Computed values

Formula	Space group	System	Method	Remark	Net spin on the atom (in its Voronoi cell) [electrons]
diamond cubic Si	Fd-3m, No. 227	Te–vacancy pair (Te_{Si}–V_{Si}), charge +1, spin 1/2, about Cs symmetry, nucleus: Si with 4 Si at 2.34 to 2.38 Å, 5.94 Å from the atom with the most spin, mean of 2 alike	PBEsol on HSE06 geometries	-	0.023
4H-SiC	-	F–vacancy defect pair (F_{C}–V_{C}), 4H polytype, charge 0, spin 1/2, on the quasi-cubic site of C and the quasi-cubic site of C, about C1 symmetry, nucleus: Si with 4 C at 1.87 to 1.89 Å, 2.9 Å from the atom with the most spin	DD-PBE0 on HSE06 geometries	-	0.025
baddeleyite-type HfO2	-	Mo at an interstitial site (Mo_{i}), charge +2, spin 1, about Ci symmetry, nucleus: Mo with 6 O at 2.05 to 2.37 Å and 2 Hf at 2.56 Å, part of the defect and with the most spin	DD-PBE0 on HSE06 geometries	the ground state is unsure	1.547
β-Si3N4	-	Ti–H defect pair (Ti_{Si}–H_{i}), charge -2, spin 1/2, about Cs symmetry, nucleus: Ti with 1 H at 1.78 Å and 4 N at 1.93 to 2.07 Å, part of the defect and with the most spin	r2SCAN on HSE06 geometries	-	0.803